Computed values

Q: What does rev-vdW-DF2 give for the band of the antisymmetric Hf-Cl stretch of Cl bonded to Hf (2 modes per cell) at the reacting site after the step Ge-H* + HfCl4 → Ge-HfCl3* + HCl on hydrogen-terminated germanium (100)-(2×1) with one hydrogen atom at each end of every dimer (simulation cell of 1.3 nm²) (remark: not checked against measurements; the product may have lower forms)?
A: The infrared intensity (per cell, field normal to the surface) is 1.2 km/mol.

Task: estimate the HSE06 (partly with r2SCAN force constants) + T-matrix and Boltzmann transport result for Si_O in corundum (Al₂O₃) (defect charge +4, off-center Si resembling an interstitial next to a vacancy, scattering by free carriers excluded, 1e20 defects per cm³) (remark: the same calculation in r2SCAN missed its lab check on dopants that give free carriers; the defect's scattering is probably a little low).
Answer: mean phonon-defect scattering rate from the force-constant change alone (2 THz) 3.8 ns⁻¹, mean phonon-defect scattering rate from the force-constant change alone (3 THz) 22 ns⁻¹, mean phonon-defect scattering rate from the force-constant change alone (4 THz) 170 ns⁻¹, mean phonon-defect scattering rate from the force-constant change alone (6 THz) 350 ns⁻¹, mean phonon-defect scattering rate from the force-constant change alone (8 THz) 300 ns⁻¹ and mean phonon-defect scattering rate from the force-constant change alone (12 THz) 290 ns⁻¹

Task: estimate the r2SCAN+rVV10//rev-vdW-DF2 result for the reaction Ru(CH3)Cp(CO)2* → Ru(cyclo[CCHCHCHCH])(CH3)(CO)2* + H* on Ru(0001) (remark: this method puts whole depositions too far uphill).
Answer: reaction energy (each species adsorbed separately) -1.60 eV

Task: estimate the r2SCAN+rVV10 result for the reaction MoCl5 → MoCl4* + Cl* at a full inhibitor layer of (dimethylamino)trimethylsilane (bound by SiMe3(NMe2) + H* → SiC3H9* + C2H7N; 3.0 per nm²), less one molecule per cell, on hydroxylated monoclinic ZrO2(-111), with 4.5 bridging OH per nm² (1.33 nm² cell).
Answer: reacting Mo-O distance at the transition state 1.81 Å, reacting Cl-Zr distance at the transition state 2.76 Å and reacting Mo-Cl distance at the transition state 3.14 Å

Task: estimate the RPA@PBEsol on r2SCAN+rVV10 geometries result for 1L MoSSe (S-Mo-Se, S side down) on 1L MoSe₂ in the AbA CbC configuration (site letters run upward, cations lowercase and anions uppercase, layers constrained to equal in-plane lattice constants) (remark: not checked against measurements; sensitive to the layer spacing, which this method didn't relax).
Answer: energy relative to AbA BaB stacking 15.02 meV per unit cell

Q: What does r2SCAN+rVV10 give for the band of the rock of CH3 bonded to N (the highest in wavenumber of 3 such; 3 modes per cell) at the reacting site after the step N-H* + Hf(NMe2)4 → N-Hf(NMe2)3* + HNMe2 on AlN(101̄0) surface with each top-layer Al capped by one NH₂ and each top-layer N by one H (simulation cell of 0.9 nm²) (remark: noisy force constants; the product may have lower forms)?
A: The harmonic wavenumber of the band's lowest mode is 1246 cm-1, the harmonic wavenumber of the band's highest mode is 1275 cm-1, the harmonic wavenumber (as seen by a field normal to the surface) is 1264 cm-1 and the harmonic wavenumber (as seen by a field parallel to the surface) is 1259 cm-1.

Q: What does rev-vdW-DF2 give for single Au atom on suspended single-layer 1H-TaS₂ with one V_S in the top face (adatom site after deposition from below) (remark: the same calculation in r2SCAN+rVV10 missed its lab check)?
A: The height above the sheet's mid-plane is -1.84 Å.

Task: estimate the RPBE on r2SCAN geometries result for a Na substitutional on Sc in Al$_{3}$Sc (scandium trialuminide) (Pm$\bar{3}$m, cubic) (chemical potentials bounded by the elemental phases or spontaneous vacancy formation, competing compounds not considered) (remark: not checked against measurements).
Answer: solution energy (Al-rich, Na from bulk Na) 0.72 eV and solution energy (Sc-rich, Na from bulk Na) 2.47 eV